Calculated properties

Compound & Space group & Functional & Computed band-gap energy [eV] \\
\hline
ZnGeF4 & P-1 & hybrid DFT (HSE06) & 5.28 \\